First-principles data

According to PBEsol, CsLuO2 in P63/mmc, #194 has a lowest ω_opt(Γ) (< 0 if imaginary) of 34.81 cm⁻¹.

According to HSE06, MgZn4SSe4 in I-4m2 (+2% uniaxial strain along [001], other dimensions held) has a lowest ω_opt(Γ) (< 0 if imaginary) of 50.11 cm⁻¹.

According to r2SCAN, Zn2ZrO4 in Imma has a lowest ω_opt(Γ) (< 0 if imaginary) of 44.87 cm⁻¹.

At the PBEsol+D3 level, BiAlF6 in R-3, #148 (remark: doubtful: it relaxed to a cell whose proportions differ from the given one's by over 8%) shows a lowest ω_opt(Γ) (< 0 if imaginary) of 106.7 cm⁻¹.